Calculated properties

At the an optimally tuned hybrid (PBE-based, with a spin-orbit correction) level, tetragonal ordered PbZr₀.₅Ti₀.₅O₃ [No. 99] shows a computed Eg^dir − Eg (optimally tuned hybrid) of 0.45 eV.
At the an optimally tuned hybrid (PBE-based, with a spin-orbit correction) level, Cd2PtO4 [Pbam] shows a computed Eg^dir − Eg (optimally tuned hybrid) of 0.10 eV.
At the an optimally tuned hybrid (PBE-based, with a spin-orbit correction) level, SrMgF4 [Cmc21] shows a computed Eg^dir − Eg (optimally tuned hybrid) of 0.01 eV.